When LiBaBr3 in Ama2 is calculated with r2SCAN+rVV10, the average volume per atom is 29 A^3/atom.

We ran r2SCAN on Ba1 Mo2 N4 in Pmn2₁ and found that its average volume per atom is 20 A^3/atom.

We ran r2SCAN on B16 Ba7 O31 in C2 and found that its average volume per atom is 14 A^3/atom.

When As1 O6 Sc1 Sr2 in Cmc2₁ is calculated with r2SCAN, the average volume per atom is 15 A^3/atom.

We ran rev-vdW-DF2 on TiSBr in Pmmn and found that its average volume per atom is 21 A^3/atom.

When Ga1 Sb1 Se4 Sr1 in Ama2 is calculated with r2SCAN+rVV10, the average volume per atom is 28 A^3/atom.

When B1 C1 La2 N1 in I4mm is calculated with r2SCAN+rVV10, the average volume per atom is 16 A^3/atom.

We ran r2SCAN on Ba1 K3 Mg1 Si1 in Pmmn and found that its average volume per atom is 55 A^3/atom.